{"compound": "ZrTi2Bi", "space_group": "P42/mmc, #131", "method": "r²SCAN", "mass density [g/cc]": 8.07, "energy above the convex hull of competing phases [meV/atom]": 143, "atomisation energy per atom [eV/atom]": 4.51, "total density of states (TDOS) at E_F [per eV per atom]": 1.06}
{"compound": "CaZn2", "space_group": "P63/mmc, #194", "lab value": "CaZn2 (Imma): formation enthalpy = -22.5 kcal/mol (298 K)", "method": "PBEsol", "formation energy from the elements [eV/atom]": -0.28}
{"compound": "ZnIn2GeN4", "space_group": "I-42m, #121", "method": "r²SCAN", "shear modulus G [GPa]": 72, "E-modulus [GPa]": 187}
{"compound": "perovskite samarium nickelate", "space_group": "Pnma, #62", "method": "r²SCAN", "mass density [g/cc]": 7.88, "energy above the convex hull of competing phases [meV/atom]": -90, "total density of states (TDOS) at E_F [per eV per atom]": 0.11}
{"compound": "CaLu2Te4", "space_group": "P2/m, #10", "method": "r²SCAN+rVV10", "incompressibility [GPa]": 38}
{"compound": "orthorhombic chromium vanadate", "space_group": "Cmcm, #63", "method": "spin-polarised G0W0 from HSE06 (with r²SCAN+U's spin-orbit coupling added)", "CBM spin splitting (G0W0+SOC, HSE06 starting point) [eV]": 0.00, "HSE06+G0W0 band gap with spin-orbit coupling [eV]": 4.17, "onset of unoccupied d states measured from E_C (G0W0+SOC, HSE06 starting point) [eV]": 0.00}
{"compound": "pseudobrookite ferric titanate", "method": "derived from the RPA on the spins' coupling (on r²SCAN+U's orbitals)", "RPA stabilisation of the most favourable antiparallel state with respect to the ferromagnet [meV per magnetic atom]": 113}
{"compound": "Ti3AlN", "space_group": "Pm-3m, #221", "method": "r²SCAN", "mass density [g/cc]": 4.41, "energy above the convex hull of competing phases [meV/atom]": 54, "atomisation energy per atom [eV/atom]": 5.52, "total density of states (TDOS) at E_F [per eV per atom]": 0.78}
{"compound": "CaSb2Te4", "space_group": "R-3m, #166", "method": "r²SCAN+rVV10", "computed direct band gap [eV]": 0.67}
{"compound": "Mg3MnTe4", "space_group": "I-42m, #121", "method": "HSE06", "computed direct band gap [eV]": 3.16, "computed SOC-corrected band gap [eV]": 3.00}
{"compound": "Co3Ga2Ge", "space_group": "Cmmm, #65", "method": "r²SCAN", "formation energy from the elements [eV/atom]": -0.10}
{"compound": "strontium thiogallate", "space_group": "Cccm, #66", "method": "r²SCAN", "mass density [g/cc]": 3.53, "energy above the convex hull of competing phases [meV/atom]": 14, "atomisation energy per atom [eV/atom]": 4.12}
{"compound": "MgSb2O6", "space_group": "P42/mnm", "method": "a fit to the RPA's screening (on r²SCAN's bands)", "screening wave vector [Å⁻¹]": 1.43}
{"compound": "MnFeGa", "space_group": "Pnma, #62", "method": "r²SCAN", "highest magnetic moment on any atom [μ_B]": 3.39, "magnetic polarization J [T]": 1.69, "magnitude of the spin polarization at the Fermi level [%]": 26, "energy of the lowest non-ferromagnetic order relative to the ferromagnetic state [meV per magnetic atom]": 95}
{"compound": "barium zincate", "space_group": "P3121, #152", "method": "r²SCAN", "formation energy from the elements [eV/atom]": -2.26}
{"compound": "(110)-oriented P4O3S6 surface", "space_group": "P21/m, #11", "method": "r²SCAN+D4", "specific surface energy [J/m2]": 0.13}